Simulation summary

Q: What does HSE06 on r2SCAN geometries give for a Ga atom (bonded to 4 O; 3.42 Å from the defect) at an O vacancy holding one H (charge +1; as H on metal; the missing O was bonded to 1 Ga and 2 Zn; nearest metals Zn at 1.9 Å, Zn at 2.1 Å, Ga at 2.1 Å, Zn at 2.8 Å and In at 3.3 Å) in amorphous InGaZnO4 (remark: such values missed their lab check; a learned potential made the glass; includes a lasting rearrangement of the glass)?
A: The quadrupole coupling C_Q of ⁷¹Ga is -30.2 MHz.

Task: estimate the HSE06 on r2SCAN geometries result for a Ga atom (bonded to 4 O; 3.85 Å from the defect) at an O vacancy holding one H (charge -1; as H on metal; the missing O was bonded to 1 In, 1 Ga and 1 Zn; nearest metals In at 2.2 Å, In at 2.6 Å, Ga at 3.3 Å, Zn at 3.6 Å and Ga at 3.8 Å) in non-crystalline In–Ga–Zn oxide with [In]:[Ga]:[Zn] = 2:1:1 (remark: such values missed their lab check; a learned potential made the glass; it may ionize in a larger cell; metals trap two of the electrons, and in HSE06 such forms are almost never as stable as charge +1; includes a lasting rearrangement of the glass).
Answer: quadrupole coupling C_Q of ⁷¹Ga 10.5 MHz

Q: What does HSE06 on r2SCAN geometries give for a Ga atom (bonded to 6 O; to 5 O without the defect; 3.97 Å from the defect) at an O vacancy (charge 0; the missing O was bonded to 3 Ga; nearest metals Ga at 1.7 Å, Ga at 1.9 Å, Ga at 3.1 Å, Ga at 3.2 Å and Ga at 3.7 Å) in amorphous Ga2O3 (remark: such values missed their lab check; a learned potential made the glass; includes a lasting rearrangement of the glass)?
A: The quadrupole coupling C_Q of ⁷¹Ga is 13.2 MHz.

Q: What does HSE06 on r2SCAN geometries give for a Ga atom (bonded to 4 O; 3.81 Å from the defect) at an O vacancy (charge 0; the missing O was bonded to 1 Ga and 3 Zn; nearest metals Zn at 1.5 Å, Ga at 1.5 Å, Zn at 2.0 Å, Zn at 2.3 Å and Zn at 3.4 Å) in amorphous In-Ga-Zn oxide (In:Ga:Zn = 1:3:6) (remark: such values missed their lab check; a learned potential made the glass)?
A: The quadrupole coupling C_Q of ⁷¹Ga is 17.1 MHz.

Q: What does LAK on r2SCAN geometries give for a Ga atom (bonded to 4 O; 3.65 Å from the defect) at interstitial H (charge -1; as a hydroxyl; nearest metals Ga at 2.4 Å, Zn at 2.5 Å, Zn at 2.5 Å, Zn at 2.7 Å and Ga at 2.7 Å) in non-crystalline In–Ga–Zn oxide with [In]:[Ga]:[Zn] = 1:3:2 (remark: such values missed their lab check; a learned potential made the glass; metals trap two of the electrons, and in HSE06 such forms are almost never as stable as charge +1; includes a lasting rearrangement of the glass)?
A: The quadrupole coupling C_Q of ⁷¹Ga is 12.9 MHz.